zincblende gallium arsenide (F-43m), Li_{Ga} center, at the chemical-potential limit giving the lowest formation energy, Δμ(Li) = -1.15 eV, Δμ(Ga) = -0.89 eV (elemental references); r2SCAN with HSE06 band edges (remark: not checked against measurements); charge-state -2 formation energy (EF at the VB maximum): 2.37 eV; formation energy ΔEf with the Fermi level at the center of the bandgap: 1.01 eV
wurtzite ZnO (P63mc), interstitial Au, in the growth that favours it most, with chemical potentials relative to the elements of 0 eV for Au; r2SCAN with HSE06 band edges (remark: a lower state may be missing; an unsure finite-size correction; not checked against measurements); charge-state +3 formation energy (EF at the VB maximum): 2.58 eV
rutile GeO2 (P42/mnm), interstitial W, in the growth that favours it most, with chemical potentials relative to the elements of -1.15 eV for W; r2SCAN with HSE06 band edges (remark: a lower state may be missing; the guest may have taken a host atom's site; an unsure finite-size correction; not checked against measurements); charge-state +6 formation energy (EF at the VB maximum): -5.57 eV; charge-state +5 formation energy (EF at the VB maximum): -4.24 eV
HfO₂ (hafnia) (Pca2₁), Nᵢ center, growth conditions chosen to minimise the dopant's formation energy, N chemical potential -1.03 eV referenced to the element; r2SCAN with HSE06 band edges (remark: a lower state may be missing; not checked against measurements); charge-state -3 formation energy (EF at the VB maximum): 15.12 eV; formation energy ΔEf with the Fermi level at the center of the bandgap: 5.31 eV
3C-SiC (F-43m), Ga on C's site, in the growth that favours it most, with chemical potentials relative to the elements of 0 eV for Ga and -0.59 eV for C; r2SCAN with HSE06 band edges (remark: not converged with the cell's size; the defect may not keep this charge in a larger cell; an unsure finite-size correction; not checked against measurements); charge-state +5 formation energy (EF at the VB maximum): 4.49 eV; charge-state +4 formation energy (EF at the VB maximum): 4.03 eV
zincblende indium arsenide, Pᵢ center, growth conditions chosen to minimise the dopant's formation energy, P chemical potential 0 eV referenced to the element; r2SCAN+rVV10 with HSE06 band edges (remark: a lower state may be missing; not checked against measurements); charge-state +1 formation energy (EF at the VB maximum): 2.16 eV; charge-state -1 formation energy (EF at the VB maximum): 3.76 eV; formation energy ΔEf with the Fermi level at the center of the bandgap: 2.37 eV
3R-molybdenum disulphide, Mg_{Mo} center, at the chemical-potential limit giving the lowest formation energy, Δμ(Mg) = -3.38 eV, Δμ(Mo) = -2.94 eV (elemental references); r2SCAN+rVV10 with HSE06 band edges (remark: a lower state may be missing; not checked against measurements); charge-state -1 formation energy (EF at the VB maximum): 4.26 eV; charge-state -2 formation energy (EF at the VB maximum): 5.13 eV; formation energy ΔEf with the Fermi level at the center of the bandgap: 3.55 eV
anatase titanium dioxide (I4₁/amd), Cu_{Ti} center, at the chemical-potential limit giving the lowest formation energy, Δμ(Cu) = -0.47 eV, Δμ(Ti) = -7.8 eV (elemental references); r2SCAN with HSE06 band edges (remark: not checked against measurements); charge-state +3 formation energy (EF at the VB maximum): 0.45 eV; charge-state +2 formation energy (EF at the VB maximum): 1.01 eV; charge-state 0 formation energy (EF at the VB maximum): 3.16 eV; charge-state -1 formation energy (EF at the VB maximum): 3.98 eV; charge-state -2 formation energy (EF at the VB maximum): 5.96 eV; formation energy ΔEf with the Fermi level at the center of the bandgap: 2.16 eV
rhombohedral YOF (R-3m), B on F's site, in the growth that favours it most, with chemical potentials relative to the elements of -0.64 eV for B and -5.94 eV for F; r2SCAN with HSE06 band edges (remark: not checked against measurements); charge-state +3 formation energy (EF at the VB maximum): -7.32 eV; charge-state +2 formation energy (EF at the VB maximum): -3.61 eV; charge-state +1 formation energy (EF at the VB maximum): 0.65 eV; charge-state 0 formation energy (EF at the VB maximum): 5.33 eV; charge-state -1 formation energy (EF at the VB maximum): 10.75 eV; charge-state -2 formation energy (EF at the VB maximum): 15.56 eV
sinoite (disilicon dinitride oxide), Zn_{Si} center, at the chemical-potential limit giving the lowest formation energy, Δμ(Zn) = -0.1 eV, Δμ(Si) = -1.69 eV (elemental references); r2SCAN with HSE06 band edges + a polaron self-interaction correction (remark: not checked against measurements); charge-state -1 formation energy (EF at the VB maximum): 6.92 eV
tetragonal BTO (P4mm), As_{Ti} center, at the chemical-potential limit giving the lowest formation energy, Δμ(As) = 0 eV, Δμ(Ti) = -5.33 eV (elemental references); r2SCAN with HSE06 band edges (remark: the perfect host is probably unstable at 0 K; not checked against measurements); charge-state +1 formation energy (EF at the VB maximum): -0.88 eV; charge-state 0 formation energy (EF at the VB maximum): 2.08 eV; charge-state -1 formation energy (EF at the VB maximum): 4.18 eV; formation energy ΔEf with the Fermi level at the center of the bandgap: 0.78 eV
alpha-silicon nitride, Pdᵢ center, growth conditions chosen to minimise the dopant's formation energy, Pd chemical potential -0.28 eV referenced to the element; r2SCAN with HSE06 band edges (remark: a lower state may be missing; not checked against measurements); charge-state +2 formation energy (EF at the VB maximum): 0.32 eV; charge-state +1 formation energy (EF at the VB maximum): 0.85 eV; charge-state 0 formation energy (EF at the VB maximum): 3.02 eV; charge-state -1 formation energy (EF at the VB maximum): 8.62 eV; charge-state -2 formation energy (EF at the VB maximum): 13.71 eV; charge-state -3 formation energy (EF at the VB maximum): 20.08 eV
cubic boron arsenide, Be_{B} center, at the chemical-potential limit giving the lowest formation energy, Δμ(Be) = -0.71 eV, Δμ(B) = -0.24 eV (elemental references); r2SCAN with HSE06 band edges + a hydrogenic model with r2SCAN's band mass (remark: not checked against measurements); charge-state 0 formation energy (EF at the VB maximum): 1.23 eV
tetragonal PTO, Ni_{Pb} center, at the chemical-potential limit giving the lowest formation energy, Δμ(Ni) = 0 eV, Δμ(Pb) = -0.26 eV (elemental references); r2SCAN with HSE06 band edges (remark: a lower state may be missing; not checked against measurements); charge-state -2 formation energy (EF at the VB maximum): 6.46 eV
cubic scandia (Ia-3), H_{O} center, at the chemical-potential limit giving the lowest formation energy, Δμ(H) = -1.12 eV, Δμ(O) = -6.43 eV (elemental references); r2SCAN with HSE06 band edges (remark: not checked against measurements); charge-state +1 formation energy (EF at the VB maximum): -3.97 eV; charge-state 0 formation energy (EF at the VB maximum): 0.94 eV; charge-state -1 formation energy (EF at the VB maximum): 6.15 eV; formation energy ΔEf with the Fermi level at the center of the bandgap: -1.12 eV
alpha-aluminum oxide (R-3c), Kᵢ center, growth conditions chosen to minimise the dopant's formation energy, K chemical potential -0.57 eV referenced to the element; r2SCAN with HSE06 band edges (remark: a lower state may be missing; not checked against measurements); charge-state +1 formation energy (EF at the VB maximum): 6.07 eV; charge-state -1 formation energy (EF at the VB maximum): 21.66 eV; formation energy ΔEf with the Fermi level at the center of the bandgap: 10.13 eV